Simulation summary

compound, system, functional, remark, result
MoO(N(CH3)2)* → MoO* + N(CH3)2* on the Mo(110) surface, -, harmonic transition-state theory on r2SCAN+rVV10//rev-vdW-DF2, "the same calculation in rev-vdW-DF2 missed its lab check on barriers; no saddle, as the path falls straight to the products", "log10 of the forward rate constant in s⁻¹ (200 °C) 7.5; log10 of the forward rate constant in s⁻¹ (300 °C) 8.4; log10 of the forward rate constant in s⁻¹ (400 °C) 9.0; log10 of the backward rate constant in s⁻¹ (300 °C, per site at unit coverages) 11.1"
"C2H6-adsorbed hydroxylated m-ZrO2 (-111) surface, 4.5 bridging OH groups/nm²", "molecular adsorbate, areal density 0.75 nm⁻²", rev-vdW-DF2//r2SCAN+rVV10, not checked against measurements, adsorption energy (negative if bound) -0.29 eV
monolayer NbOCl2 (NbOI2 type), "ε_biaxial = +4%, optimised from a polar initial guess", HSE06 on r2SCAN+rVV10 geometries, not checked against measurements, valence band maximum relative to the vacuum above (at X) -6.558 eV; conduction band minimum relative to the vacuum above (at Y) -4.492 eV
α-cristobalite SiO2(101) surface with 4.9 single silanol groups/nm², "reaction O-SiHCl2* + H → O-SiCl2* + H2 (hydrogen abstraction by a radical; following O-H* + SiHCl3 → O-SiHCl2* + HCl; the grafted Si is bonded to one O of the surface), in-plane supercell area of 1.63 nm²", HSE06-D3(BJ)//r2SCAN+rVV10 with a ωB97M-V cluster correction, not checked against measurements, "reaction energy (from the separated reactants to the separated products) -0.41 eV; reaction energy (from the separated reactants to the adsorbed products, before desorption) -0.49 eV; desorption energy of the gaseous product 0.08 eV"